Computed values

Crystal & Case & Functional & E$_{strained}$ − E$_{unstrained}$ [meV atom⁻¹] & avg. in-plane σ$_{2D}$ (tension > 0) [N/m] \\
\hline
MoSe2 & sheet, +1% biaxial strain in its plane & LAK & 2.547 & 1.327 \\